Calculated properties

Calculations on Pt5MgAs (P4/mmm) with r2SCAN yield a net magnetic moment μ of 0.00 μ_B/atom. Calculations on CdPd2Mn (I4/mmm) with r2SCAN yield a net magnetic moment μ of 0.00 μ_B/atom. Calculations on Ca2Ta2O7 (Fd-3m) with r2SCAN+rVV10 yield a net magnetic moment μ of 0.00 μ_B/atom. Calculations on In4MnZnS8 (Cm) with r2SCAN+rVV10 yield a net magnetic moment μ of 0.00 μ_B/atom. Calculations on SnLa3N2 (Pmmn) with HSE06 yield a net magnetic moment μ of 0.00 μ_B/atom. Calculations on AlIr3Sc2 (P-3m1) with r2SCAN yield a net magnetic moment μ of 0.00 μ_B/atom. Calculations on Ru2CeSi2 (I4/mmm) with r2SCAN yield a net magnetic moment μ of 0.19 μ_B/atom. Calculations on SrCd3O4 (Pm-3m) with r2SCAN+rVV10 yield a net magnetic moment μ of 0.00 μ_B/atom.